Ti-decorated Σ9 [11̄0] (221) symmetrical tilt GB in CsCl-type NiAl (Ti on Al sites), 4.06 solute atoms/nm² by r2SCAN + Landauer transport (remark: this method missed its lab check on pure metals' clean boundaries; a lower structure may exist; may not be converged) => ΔRA relative to the clean boundary 0.25 fΩ m², area-specific resistance 1.36 fΩ m², electron reflection coefficient R (mean) 59.1 %, Landauer conductance per unit area 0.4332 ×10¹⁵ S/m²